DFT (r2SCAN) predicts that Pt on Si's site in beta-Si3N4 (P63/m) (charge -4, Pt relaxed off the site) has a d(Pt–N) for the nearest N atom among the neighbours of Pt and of its original site of 2.05 Å, a radial force constant for the shortest Pt–N contact (counting N atoms neighbouring Pt or its unrelaxed site) of 15.4 eV/Å², a distance r(Pt–N) to the 2nd nearest of the N atoms adjacent to Pt or to its site before relaxation of 2.06 Å, a spring constant for stretching between platinum and the 2nd closest nitrogen atom adjacent to it or to its initial position of 11.6 eV/Å², a d(Pt–Si) for the nearest Si atom among the neighbours of Pt and of its original site of 2.26 Å and a radial force constant for the shortest Pt–Si contact (counting Si atoms neighbouring Pt or its unrelaxed site) of 12.4 eV/Å².